## (211)-oriented CuHg12Mg3S16 surface in I-43m, cubic
r2SCAN+rVV10 results
surface energy: 0.4 J/m²